First-principles data

Formula, Space group, Theory, Magnetic moment [μB/atom]
MnTa2S6, P-1, r2SCAN+rVV10, 0.00
SrAm3V4O16, P-4m2, r2SCAN, 0.24
B2 YbIr, -, r2SCAN, 0.33
ScNpCl6, "C2/m, No. 12", r2SCAN+rVV10, 0.50
LuNi5, "P6/mmm, No. 191", r2SCAN, 0.33
AgPtF4, I4/mcm, r2SCAN, 0.00
Ba7BiSe5, "Cmcm, No. 63", r2SCAN+rVV10, 0.08
ScV2Ru3, P4/mmm, r2SCAN, 0.11